Calculated properties

According to r2SCAN+U, RbCeCu₂F₈ [No. 97] (remark: the magnetic order is undecided) has a magnetization M of 0.1 μB/atom.